Computed values

1. MnB$_{2}$ (space group P6/mmm): PBEsol electronic DOS in a window of about ±0.4 eV centered on the Fermi energy 0.268 states/eV per atom, largest atomic spin magnetic moment 2.169 μB; vs experiment: ordered moment = 2.6 μB (for Mn, 77 K)
2. CaHfAs$_{2}$ (space group R$\bar{3}$m), Zr substitutional on Hf, -0.5% equibiaxial strain in (0001) ∥ cubic {111}, replacing 1 in every 7: PBE electronic DOS in a window of about ±0.4 eV centered on the Fermi energy 0.172 states/eV per atom